Computed values

bare molybdenum(110), MoCl5 adsorbed on a full inhibitor layer of hexanethiol (bound by HexSH → C6H13S* + ½ H2; 5.9 per nm²), less one molecule per cell,, surface cell area 1.54 nm²
functional: optB88-vdW//r²SCAN+rVV10
remark: not checked against measurements; it binds more strongly between the inhibitors; the adsorbed precursor is ionized, so this holds only at about one per cell; the reference layer relaxed to a lower form
molecular adsorption energy (negative if bound): -1.67 eV

a-HfO2 slab with 6.7 surface OH per nm², tetrakis(dimethylamido)hafnium adsorbed on a full inhibitor layer of benzoic acid (bound by PhCOOH + OH* → C7H5O2* + H2O; 5.0 per nm²), less one molecule per cell,, surface cell area 1.19 nm²
functional: HSE06-D3(BJ)//r²SCAN+rVV10
remark: not checked against measurements; one patch of a glass that a learned potential made
molecular adsorption energy (negative if bound): -0.80 eV

α-cristobalite SiO2(101) surface with 4.9 Si-H groups per nm², reaction Mo(CO)6 → Mo(CO)5* + CO, 1.63 nm² surface unit cell, gas-phase pressure of 10 Pa
functional: transition-state theory on optB88-vdW//r²SCAN+rVV10
remark: not checked against measurements
log10 of the rate constant of desorption of the gaseous product in s⁻¹ (250 °C): 13.0

bare copper(111), reaction [C4H9S]* + TiBr4 → Br* + [C4H9S]TiBr3 at a full inhibitor layer of butanethiol (bound by BuSH → C4H9S* + ½ H2; 6.1 per nm²), less one molecule per cell,, surface cell area 1.48 nm²
functional: r²SCAN+rVV10
reacting Ti-S distance at the transition state: 3.26 Å
reacting Ti-Br distance at the transition state: 2.46 Å
reacting Br-Cu distance at the transition state: 3.14 Å
reacting S-Cu distance at the transition state: 2.36 Å